DFT results

NiAs-type chromium monotelluride, (10-10) surface, 14.0 Å thin film; LDA; average DOS within approximately ±0.2 eV of the Fermi level: 0.701 states/eV per atom; spin polarisation in the vicinity of the Fermi level: 39.84 %; maximum atom-resolved spin moment: 3.809 μB
In₂ZrHf (P2₁/m, No. 11), (010) surface, 6.1 Å thin film; PBEsol; average DOS within approximately ±0.2 eV of the Fermi level: 0.979 states/eV per atom